[B3LYP] LuSiO in R-3m, +1.12% shear strain between [11-20] and [1-100]: calculated VBM–CBM gap = 1.82 eV
[HSE06] GaAl3P3As in P3m1: calculated VBM–CBM gap = 2.29 eV
[N12] AgCa₂LiCl₆ in #146: mean atomic volume = 24.1 Å^3/atom
[LDA] Fe₂Y₄Cd₃ in #10: density of states within about 0.2 eV of the Fermi energy = 0.999 states/eV per atom, spin polarization P close to the Fermi level = -25.86 %, maximum site-projected spin moment = 1.510 Bohr magnetons
[HSE06] MnNaAsO₄ in #82, spins 120° spiral: total magnetic moment per atom = 0.00 μ_B/atom
[PBEsol0] SnHgCuAgTe₄ in #82, +3% uniaxial strain along [100], other dimensions held (remark: doubtful: the run may have ended in a false, metastable or unconverged electronic or spin state): calculated smallest direct gap = 0.265 eV
[MACE-MPA-0 (machine-learned potential)] CuMo₅ in #12: E_form = 0.31 eV per atom
[SevenNet-0 (machine-learned potential)] CdLaPO in #166: E_form = -1.81 eV per atom
[SG4] CuRu₂Ti₃ in #123, +0.8% uniaxial strain along [001]: density of states within about 0.2 eV of the Fermi energy = 0.701 states/eV per atom, energy difference ΔE with respect to the unstrained lattice = 0.368 meV/atom, uniaxial stress σ (positive in tension) = 1.366 GPa
[HSEsol] Bi₂CdHf₆ in #189: density of states within about 0.2 eV of the Fermi energy = 0.392 states/eV per atom
[HSE12] Ga₄Ni₂ScLu in #38: density of states within about 0.2 eV of the Fermi energy = 0.289 states/eV per atom
[PBEsol] BiLaNa₂Se₄ in #10: isotropic shear modulus μ (Hill approximation) = 21.16 GPa, VRH-averaged elastic modulus E = 53.24 GPa, polycrystalline Poisson's ratio ν (Hill average) = 0.258, longitudinal wave speed c_L in a polycrystal = 3.453 km/s, transverse acoustic velocity v_T in polycrystalline form = 1.971 km/s
[MACE-MPA-0 (machine-learned potential)] BiIn₂Te in #166: lowest zone-centre optic mode frequency (negative when imaginary) = 47.50 cm^-1
[r2SCAN] AlIrZrCa in #216: isotropic shear modulus μ (Hill approximation) = 49.72 GPa, VRH-averaged elastic modulus E = 132.0 GPa, C11 = 192.2 GPa, C12 = 94.84 GPa, C44 = 50.45 GPa
[PBEsol] Li₂Pt₃Ti in #65, on the lattice of TiPt3Au2: density of states within about 0.2 eV of the Fermi energy = 0.452 states/eV per atom
[PBEsol0] Bi₂Se₃ in #11: strong-absorption onset (α = 10 μm⁻¹) = 2.459 eV, optical reflectivity at a wavelength of 589 nm = 37.66 %, refractive index n (λ = 589 nm) = 4.178, 589 nm extinction coefficient = 0.005, refractive index n (λ = 193 nm) = 0.668, 193 nm extinction coefficient = 1.824